rev-vdW-DF2 run on Rh(acac) adsorbed on Si-terminated MnP-type RhSi(011) (axes b < a < c), acac: acetylacetonate finished: net QTAIM charge on the adsorbate = -1.62 e, Δφ on adsorption at 1.58 nm² per adsorbate = -0.39 eV, highest harmonic wavenumber of the adsorbate = 3058 cm⁻¹
rev-vdW-DF2 run on adsorbed cyclo[CH(SiCl2)CHCHCHCH] on C54-phase TiSi2(111) (Si termination) finished: net QTAIM charge on the adsorbate = -0.45 e, Δφ on adsorption at 1.36 nm² per adsorbate = 0.18 eV, highest harmonic wavenumber of the adsorbate = 3131 cm⁻¹
rev-vdW-DF2 run on adsorbed PO on Si-terminated NiSi2(111) finished: net QTAIM charge on the adsorbate = -1.07 e, Δφ on adsorption at 1.15 nm² per adsorbate = 0.15 eV, highest harmonic wavenumber of the adsorbate = 643 cm⁻¹
rev-vdW-DF2 run on NH2 adsorbed on Rh(111) finished: net QTAIM charge on the adsorbate = -0.22 e, Δφ on adsorption at 1.01 nm² per adsorbate = -0.49 eV, highest harmonic wavenumber of the adsorbate = 3414 cm⁻¹
r2SCAN+rVV10 run on atomic N adsorbed on hydroxylated anatase TiO2(001), with 4.7 terminal OH per nm², coverage 0.78 per nm² (remark: the real surface's reconstruction is left out; at best metastable, as a reacted form is lower in r2SCAN+rVV10; a bond of the surface opens) finished: net atoms-in-molecules (Bader) charge on the adsorbate = -0.46 e, vacuum level shift ΔE_vac due to adsorption = 0.09 eV, adsorbate spin magnetic moment from Hirshfeld partitioning (absolute value) = 0.41 μ_B
rev-vdW-DF2 run on N adatom on Ir(111) already carrying 7.8 NH species/nm², 1.03 nm² cell finished: net QTAIM charge on the adsorbate = -0.76 e, adsorption-induced work function shift Δφ = 0.17 eV, highest harmonic wavenumber of the adsorbate = 605 cm⁻¹
rev-vdW-DF2 run on H adatom on Ru(0001) already carrying 2.0 CN species/nm², 1.02 nm² cell finished: net QTAIM charge on the adsorbate = -0.26 e, adsorption-induced work function shift Δφ = 0.03 eV, highest harmonic wavenumber of the adsorbate = 1107 cm⁻¹
r2SCAN+rVV10 run on HNMe2 adsorbed on amorphous Al2O3 with 7.2 OH per nm², coverage 0.90 per nm², intact (remark: one small patch, and a learned potential made the glass; the surface is metastable, as it has a lower form) finished: net atoms-in-molecules (Bader) charge on the adsorbate = 0.03 e, vacuum level shift ΔE_vac due to adsorption = -0.62 eV
r2SCAN+rVV10 run on C2H4/W(110), clean surface, coverage 0.88 per nm², intact finished: net atoms-in-molecules (Bader) charge on the adsorbate = -0.88 e, ΔWF on adsorption = -0.49 eV
r2SCAN+rVV10 run on H2S on the bare TiC(100) surface, coverage 0.82 per nm², intact (remark: at best metastable, as a reacted form is lower in r2SCAN+rVV10) finished: net atoms-in-molecules (Bader) charge on the adsorbate = 0.02 e, ΔWF on adsorption = -0.36 eV
r2SCAN+rVV10 run on SiMe4 adsorbed on α-cristobalite SiO2(101) with 4.9 Si-CH3 per nm², coverage 0.61 per nm², intact finished: net atoms-in-molecules (Bader) charge on the adsorbate = 0.01 e, vacuum level shift ΔE_vac due to adsorption = -0.01 eV
rev-vdW-DF2 run on BHN(CH3)2 adsorbed on Mo(111) finished: net QTAIM charge on the adsorbate = -0.73 e, Δφ on adsorption at 1.2 nm² per adsorbate = -0.50 eV, highest harmonic wavenumber of the adsorbate = 3003 cm⁻¹
r2SCAN+rVV10 run on SiH2I2 on the TiN(111) surface passivated by a complete layer of NH where the next N layer would be, coverage 1.08 per nm², intact (remark: an idealized termination; at best metastable, as a reacted form is lower in r2SCAN+rVV10) finished: net atoms-in-molecules (Bader) charge on the adsorbate = 0.01 e, ΔWF on adsorption = 0.13 eV
r2SCAN+rVV10 run on GeH4/bixbyite-In2O3(111) (clean surface), coverage 0.56 per nm², intact (remark: at best metastable, as a reacted form is lower in r2SCAN+rVV10) finished: net atoms-in-molecules (Bader) charge on the adsorbate = 0.05 e, vacuum level shift ΔE_vac due to adsorption = -0.27 eV
rev-vdW-DF2 run on monatomic hydrogen adsorbed on the (110) facet of NiAl terminated by both Al and Ni after uptake of 7.5 chlorine adatoms per square nanometer, 0.94 nm² cell finished: net QTAIM charge on the adsorbate = -0.41 e, adsorption-induced work function shift Δφ = -0.01 eV, highest harmonic wavenumber of the adsorbate = 1594 cm⁻¹
r2SCAN+rVV10 run on RuCp2 adsorbed on hydroxylated wurtzite ZnO(0001), with 5.6 bridging OH per nm², coverage 0.92 per nm², intact (remark: the slab has an unscreened polarization field) finished: net atoms-in-molecules (Bader) charge on the adsorbate = -0.02 e, vacuum level shift ΔE_vac due to adsorption = -0.04 eV
r2SCAN+rVV10 run on atomic O on bare a-HfO2, coverage 0.84 per nm² (remark: one small patch, and a learned potential made the glass) finished: net atoms-in-molecules (Bader) charge on the adsorbate = -0.67 e, vacuum level shift ΔE_vac due to adsorption = -0.02 eV, adsorbate spin magnetic moment from Hirshfeld partitioning (absolute value) = 0.00 μ_B
r2SCAN+rVV10 run on AlCl3 adsorbed on OH-terminated amorphous InGaZnO4 (6.9 OH nm⁻²), coverage 0.86 per nm², intact (remark: one small patch, and a learned potential made the glass; the surface is metastable, as it has a lower form; a bond of the surface opens) finished: net atoms-in-molecules (Bader) charge on the adsorbate = 0.07 e, vacuum level shift ΔE_vac due to adsorption = 0.90 eV
r2SCAN+rVV10 run on Mo(NtBu)2(NMe2)2 adsorbed on β-Si3N4(0001) with 6.0 F and 6.0 NH per nm², coverage 0.67 per nm², intact finished: net atoms-in-molecules (Bader) charge on the adsorbate = 0.05 e, vacuum level shift ΔE_vac due to adsorption = -0.06 eV
rev-vdW-DF2 run on adsorbed SiC on Al-terminated Al3Ta(110) finished: net QTAIM charge on the adsorbate = -2.46 e, Δφ on adsorption at 1.4 nm² per adsorbate = 0.37 eV, highest harmonic wavenumber of the adsorbate = 809 cm⁻¹
rev-vdW-DF2 run on adsorbed SiClF on the Ni-terminated (100) surface of δ-Ni2Si (axis convention b < a < c) finished: net QTAIM charge on the adsorbate = 0.08 e, Δφ on adsorption at 1.05 nm² per adsorbate = 0.25 eV, highest harmonic wavenumber of the adsorbate = 815 cm⁻¹
r2SCAN+rVV10 run on GaEt3 adsorbed on bare cubic TaN(100), distorted, coverage 0.65 per nm², intact (remark: the thin slab distorts; the surface is metastable, as it has a lower form) finished: net atoms-in-molecules (Bader) charge on the adsorbate = -0.13 e, ΔWF on adsorption = -0.17 eV
r2SCAN+rVV10 run on HfCp2Cl2 adsorbed on Si(100)-(2×1), with one Cl on each dimer atom, coverage 0.85 per nm², intact finished: net atoms-in-molecules (Bader) charge on the adsorbate = 0.01 e, vacuum level shift ΔE_vac due to adsorption = 0.18 eV
r2SCAN+rVV10 run on AlMe2Cl adsorbed on GaN(10-10), with one NH2 on each top Ga and one H on each top N, coverage 1.01 per nm², intact finished: net atoms-in-molecules (Bader) charge on the adsorbate = 0.01 e, vacuum level shift ΔE_vac due to adsorption = 0.97 eV
rev-vdW-DF2 run on SiHI2 adsorbed on Si-terminated tetragonal MoSi2(112) precovered with 12.1 O per nm², 1.24 nm² cell (remark: the surface itself rearranges; the layer has a lower arrangement that the search missed; may include a further rebuilding of the surface) finished: net QTAIM charge on the adsorbate = -0.02 e, adsorption-induced work function shift Δφ = -0.46 eV, highest harmonic wavenumber of the adsorbate = 2126 cm⁻¹
r2SCAN+rVV10 run on HNMe2 adsorbed on Co(0001), with a full layer of H in fcc hollows, coverage 1.19 per nm², intact (remark: at best metastable, as a reacted form is lower in r2SCAN+rVV10) finished: net atoms-in-molecules (Bader) charge on the adsorbate = 0.10 e, ΔWF on adsorption = -1.06 eV, adsorbate spin magnetic moment from Hirshfeld partitioning (absolute value) = 0.04 μ_B
rev-vdW-DF2 run on adsorbed CHCHCHCCH on Si-terminated NbSi2(10-12) finished: net QTAIM charge on the adsorbate = -2.73 e, Δφ on adsorption at 1.53 nm² per adsorbate = -0.36 eV, highest harmonic wavenumber of the adsorbate = 3117 cm⁻¹
rev-vdW-DF2 run on adsorbed CoH(PF3)4 on CoSi(100) (mixed Co/Si termination, 12.8 Si/nm² preadsorbed), 1.56 nm² cell finished: net QTAIM charge on the adsorbate = -0.24 e, adsorption-induced work function shift Δφ = 0.17 eV, highest harmonic wavenumber of the adsorbate = 1513 cm⁻¹
rev-vdW-DF2 run on Cu(CH3C(O)CHC(CH2)O) adsorbed on Al-terminated θ-CuAl2(001) finished: net QTAIM charge on the adsorbate = -2.33 e, Δφ on adsorption at 1.46 nm² per adsorbate = -0.33 eV, highest harmonic wavenumber of the adsorbate = 3095 cm⁻¹
r2SCAN+rVV10 run on AlMe2Cl adsorbed on bare GaP(110), coverage 0.80 per nm², intact finished: net atoms-in-molecules (Bader) charge on the adsorbate = 0.07 e, vacuum level shift ΔE_vac due to adsorption = -0.04 eV
r2SCAN+rVV10 run on SiH3(NiPr2)/OH:4H-SiC(0001), with each top-layer Si bonded to a single OH, coverage 1.02 per nm², intact (remark: an idealized termination) finished: net atoms-in-molecules (Bader) charge on the adsorbate = 0.01 e, vacuum level shift ΔE_vac due to adsorption = 0.43 eV
rev-vdW-DF2 run on adsorbed CHCHC(CHC)CHC on Ni(111) finished: net QTAIM charge on the adsorbate = -1.26 e, Δφ on adsorption at 0.85 nm² per adsorbate = -0.82 eV, highest harmonic wavenumber of the adsorbate = 3037 cm⁻¹